DFT results

Within r²SCAN, Bi2MgRhO6 (P21/c) is found to have a resistivity times mean free path along worst axis of 95.9 ×10⁻¹⁶ Ω m² and a spin polarisation of current of -99 %. V5Mo4Al (P4/mmm) was studied in r²SCAN, where its unscreened plasma energy of free electrons equals 3.92 eV, its least unscreened plasma energy over polarisations equals 2.05 eV, its lowest plasmon equals 11.71 eV, its plasmonic quality −ε1/ε2 at 633 nm equals 0.06, its sunlight absorbed by an opaque piece equals 35 % and its daylight through a 10 nm film equals 16 %. Within r²SCAN, SrYPt4 (F-43m) is found to have an energy of formation of -1.02 eV/atom. NpIBrF (R3m) was studied in r²SCAN+rVV10, where its mean electron mass equals 47.00 m_e. Within r²SCAN, VMnRu4Si2 (R-3m) is found to have a colour CIELAB (L*) of 80, a colour CIELAB (a*) of -1, a colour CIELAB (b*) of -2 and a colour CIELAB (C*) of 2. Within r²SCAN, AgPd(BF4)F2 (P1) is found to have a mean Bader basin volume (Ag) of 20.3 Å³, a mean Bader basin volume (Pd) of 19.5 Å³, a mean Bader basin volume (B) of 1.0 Å³ and a mean Bader basin volume (F) of 14.0 Å³. Within r²SCAN+rVV10, La6IrP2Se3 (C2/m) is found to have a mean Bader basin volume (La) of 22.6 Å³, a mean Bader basin volume (Ir) of 33.5 Å³, a mean Bader basin volume (P) of 31.9 Å³ and a mean Bader basin volume (Se) of 33.6 Å³. Within r²SCAN, Pd4Au3Ga (I4/mmm) is found to have a shear modulus of 39.9 GPa, a Young's modulus of 111 GPa, a Poisson ratio of 0.39, a density of 14.3 g/cm³, a hydrostatic bulk modulus of 166 GPa and a universal anisotropy index of 2.5. The 237Np Mössbauer spectrum of Na5Np3O12 (P-62m) was studied in r²SCAN, where its mean isomer shift against NpAl2 equals -62 mm/s. TaNi4Ir (F-43m) was studied in r²SCAN, where its site moments (Ta) equals -0.08 μB, its site moments (Ni) equals 0.41 μB and its site moments (Ir) equals 0.27 μB. CuVO4 (Imma) was studied in HSE06, where its calculated least direct gap equals 2.33 eV and its calculated band gap with spin-orbit coupling equals 1.88 eV. Within r²SCAN, Ti6MnIr5 (Cmmm) is found to have a sizes of spin moments (with spin-orbit coupling, Mn) of 0.98 μB. Within r²SCAN+rVV10, CuGaICl3 (P1) is found to have a volume of 27.2 Å³/atom. MgNiAgIn (F-43m) was studied in r²SCAN, where its elastic constant (C11) equals 117 GPa, its elastic constant (C12) equals 90.4 GPa and its elastic constant (C44) equals 61.0 GPa. Ca2AlTiSi2O9F (P1) was studied in r²SCAN, where its energy above hull equals 0.0 meV/atom, its cohesive energy equals 6.40 eV/atom and its density equals 3.47 g/cm³. Cu6Zn8Al (R-3) was studied in r²SCAN, where its nearest neighbours (Cu–Zn) equals 2.44 Å and its nearest neighbours (Cu–Al) equals 2.45 Å. Within r²SCAN+rVV10 shifted to the HSE06 gap, C15H13Br2MnN3 (P-1) is found to have an onset of direct absorption at 1 per μm of 3.22 eV, a calculated onset above band gap of 0.16 eV, an onset of direct absorption at 10 per μm of 4.35 eV, a direct absorption at 589 nm of 0.00 per μm and an efficiency of an ideal solar cell 0.5 μm thick by direct absorption of 1.2 %. Within r²SCAN+U+rVV10, Na2MnI2Br2 (Cmmm) is found to have an electron mass (along c) of 0.55 m_e. Sc10Sn3Bi3 (P-62m) was studied in r²SCAN, where its mean Bader charge (Sc) equals 1.26 e, its mean Bader charge (Sn) equals -2.25 e and its mean Bader charge (Bi) equals -1.96 e. Within r²SCAN, YAgZn10 (Pmmm) is found to have a width of hyperbolic range of 0.00 eV and a mean interband ε2 from 800 to 2500 nm of 38. Within r²SCAN, V2Ru5Rh (I4/mmm) is found to have a resistivity times mean free path along worst axis of 5.80 ×10⁻¹⁶ Ω m². Within r²SCAN+rVV10, Am2Bi (I4/mmm) is found to have an interband ε2 (0.5 eV) of 39, an interband ε2 (0.75 eV) of 31, an interband ε2 (1 eV) of 17, an interband ε2 (1.25 eV) of 12, an interband ε2 (1.5 eV) of 10 and an interband ε2 (2 eV) of 8.3. KSn (I41/acd) was studied in r²SCAN, where its electrons per atom (filled shells, K 3p) equals 6.0, its band centre from the valence band top (filled shells, K 3p) equals -15.17 eV, its electrons per atom (filled shells, Sn 5s) equals 1.6, its band centre from the valence band top (filled shells, Sn 5s) equals -6.23 eV, its electrons per atom (filled shells, Sn 5p) equals 3.0 and its band centre from the valence band top (filled shells, Sn 5p) equals -1.42 eV. Within r²SCAN, Pd4Pt3Ga (C2/m) is found to have a plasma frequency of 3.88 eV, a rms Fermi velocity of 2.74 ×10⁵ m/s, a resistivity times mean free path of 10.6 ×10⁻¹⁶ Ω m², a lowest plasma frequency of 3.40 eV, a highest plasma frequency of 4.13 eV and a resistivity times mean free path along best axis of 9.52 ×10⁻¹⁶ Ω m².